Calculated properties

[TM] RuAgO4 (space group No. 15), substitutional Co on the Ru site, on 1 of 4 sublattice sites: electronic density of states near the Fermi level (within about 0.4 eV) = 0.429 states/eV per atom
[HSE] Ti2W2C3 (space group No. 160), substitutional Hf on the Ti site (3-fold site), on 1 of 8 sublattice sites: substitution energy = 0.33 eV
[r²SCAN+rVV10] scheelite-type BaWO4, substitutional Ru on the W site, on 1 of 4 sublattice sites: M_tot per cell = 2 μB, largest single-site spin moment (m_max) = 0.927 μB
[GGA-PBEsol] Au2Ag8In (space group No. 12): mean atomic volume = 17.1 A^3/atom
[r²SCAN+D3(BJ)] Hf2ZrS4Se2 (space group No. 1), substitutional Sb on the Zr site, on 1 of 4 sublattice sites: substitution energy = 4.98 eV
[r²SCAN] Cd2Hg4Se3Te3 (space group No. 8), neutral Se-on-Te antisite (next to 1 Cd and 3 Hg), 36-atom supercell: mean radial displacement of the defect's first coordination shell (positive outward) = -0.126 Å, largest displacement of a host atom = 0.172 Å
[HSE06+BSE] Bi2O2BrI (space group No. 99), ultrathin sheet, 1-layer slab: exciton binding energy (lowest direct state) = 0.588 eV, lowest bright exciton energy = 2.278 eV
[HSE] Ga2AlAs3 (010) (space group No. 9), thickness t = 6.9 Å: calculated energy gap = 2.00 eV
[r²SCAN] LiGaS2 (space group No. 122): direction-averaged hole mass mh (harmonic mean) = 0.624 mₑ, Voigt–Reuss–Hill shear modulus = 23.57 GPa, aggregate Young's modulus Y (VRH) = 60.89 GPa, elastic modulus C11 = 69.35 GPa, elastic modulus C12 = 30.51 GPa, elastic modulus C13 = 43.05 GPa
[HSE] Ti2Pt3 (010) (space group No. 63), thickness t = 9.5 Å: electronic density of states near the Fermi level (within about 0.2 eV) = 0.532 states/eV per atom
[HSE] Au6AgSn8 (10-11) (space group No. 148), thickness t = 13.1 Å: work function φ = 4.39 eV
[SOGGA] Ga8Te2Se5S (space group No. 1), substitutional Bi on the Te site (site 2 of 2), on 1 of 4 sublattice sites (remark: doubtful: the moment doesn't fit the electron count, so bands are partly filled on this k-mesh): M_tot per cell = 0.556 μB, largest single-site spin moment (m_max) = 0.139 μB
[r²SCAN] Zn5HgSe4Te2 (space group No. 157): calculated density = 5.921 g/cc, average nearest-neighbour interatomic distance = 2.503 Å, unit-cell parameter a = 7.204 Å, lattice constant c = 6.854 Å, mean interatomic distance between mercury and its 4 nearest neighbouring atoms = 2.697 Å, mean interatomic distance between zinc and its 4 nearest neighbouring atoms = 2.530 Å
[GGA-PBEsol] Co5Ni2Ga (space group No. 38), neutral Co-on-Ni antisite (site 1 of 2), 32-atom supercell: electronic density of states near the Fermi level (within about 0.4 eV) = 1.063 states/eV per atom, DOS spin polarization near EF = -54.09 %, M_tot per cell = 34.29 μB, largest single-site spin moment (m_max) = 1.694 μB
[HSE] Sr2Zn2In3Ga3 (space group No. 5): calculated energy gap = 0.00 eV
[PET-OMat-S (machine-learned potential)] Ba4PtO6 (space group R-3c), Rh substituting for Pt, 1 in 4: substitution energy = -0.22 eV
[HSE06+D3(BJ)] TaW3S7Te (space group No. 156), substitutional I on the S site (site 4 of 7), on 1 of 28 sublattice sites: electronic density of states near the Fermi level (within about 0.4 eV) = 0.207 states/eV per atom
[GGA-PBEsol] Ba4SbAsH2 (space group Imma): direction-averaged hole mass mh (harmonic mean) = 0.302 mₑ, mixing energy relative to Ba2SbH and Ba2AsH in the P4/nmm structure = 8.435 meV/atom
[SevenNet-0 (machine-learned potential)] A-site-ordered perovskite YMn3Al4O12 (remark: not the ground state): vL (polycrystal) = 8.250 km s⁻¹, S-wave velocity of the polycrystalline material = 4.777 km s⁻¹, Debye characteristic temperature from elastic data = 744.8 K
[PET-OMat-S+D3(BJ) (machine-learned potential)] HfZrSn2S8 (space group I-4m2), neutral Sn vacancy (site 1 of 2), 24-atom cell, from the pure elements: formation enthalpy = 3.53 eV
[HSE] Pd6CuGa (space group No. 123), neutral Cu-on-Pd antisite (site 1 of 2), 32-atom supercell: electronic density of states near the Fermi level (within about 0.4 eV) = 0.617 states/eV per atom
[r²SCAN] MgCu3Ga2 (space group No. 194), substitutional Ag on the Mg site, on 1 of 6 sublattice sites: unit-cell parameter a = 4.152 Å, lattice constant c = 11.33 Å, average distance from the impurity site to the 14 nearest atoms = 2.850 Å, change in average atomic volume = -0.329 %
[r²SCAN] K3Ta2PbO9 (space group P-3m1), neutral Pb-on-Ta antisite, 30-atom cell, from the pure elements: formation enthalpy = 10.58 eV
[rMS-RPBEl] Zn2Sn2P2BiSb (space group P1) (remark: doubtful: the gap is so narrow that the bands may be crossed or inverted): calculated energy gap = 0.09 eV
[SG4] Ag2SiS3 (space group No. 36), substitutional Sn on the Si site, on 1 of 6 sublattice sites: calculated largest energy gap near the Fermi level = 0.822 eV, calculated energy gap between occupied and unoccupied states = 0.822 eV
[GGA-PBEsol] CoNiCu (space group No. 99), neutral Cu-on-Co antisite (next to 4 Co, 4 Cu and 4 Ni), 54-atom supercell: electronic density of states near the Fermi level (within about 0.4 eV) = 1.159 states/eV per atom, DOS spin polarization near EF = -60.59 %, M_tot per cell = 37.83 μB, largest single-site spin moment (m_max) = 1.685 μB
[r²SCAN+rVV10] PbCO2Cl (space group C2/m), B substituting for C, 1 in 8 (remark: doubtful: it includes the strain energy of another functional's geometry): substitution energy = -0.70 eV
[HISS+SOC] InAsS (space group No. 11) (remark: doubtful: it relaxed to a cell whose proportions differ from the given one's by over 8%): calculated largest energy gap near the Fermi level = 0.204 eV, calculated energy gap between occupied and unoccupied states = 0.204 eV
[rev-vdW-DF2] ZrVAt6 (space group No. 162), neutral Zr-on-At antisite, 24-atom cell, chemical potentials of the pure elements: formation enthalpy = 3.47 eV
[BLYP] HfRu2Ge (110) (space group No. 225), thickness t = 8.8 Å: electronic density of states near the Fermi level (within about 0.2 eV) = 0.493 states/eV per atom
[HSE] Hf6Ta2Si2GeC (space group C2): mean atomic volume = 17.1 A^3/atom
[GGA-PBEsol] Pt3Pd3GeSi2 (space group No. 143), neutral Pt-on-Pd antisite, 27-atom cell, chemical potentials of the pure elements: formation enthalpy = 0.31 eV